First-principles data

| formula | case | method | remark | initial-state Ga 1s binding-energy shift (relative to its element's mean in the defect-free film) [eV] | initial-state Ga 1s binding-energy shift (relative to the same atom without the defect) [eV] |
|---|---|---|---|---|---|
| amorphous-phase InGaZnO4 | Ga atom (bonded to 4 O; 3.92 Å from the defect) at an O vacancy holding two H (charge 0; as two H on metals; the missing O was bonded to 2 Ga and 1 Zn; nearest metals Ga at 1.9 Å, Zn at 2.1 Å, Ga at 2.5 Å, Ga at 3.1 Å and Zn at 3.4 Å) | r²SCAN | not checked against measurements; a learned potential made the glass; with the core hole its sign may differ | -0.04 | 0.06 |